Computed values

| crystal | space group | method | remark | calculated electronic band gap [eV] |
|---|---|---|---|---|
| DyHS | P4/nmm, tetragonal | HSE06 | 4f levels left out | 0.81 |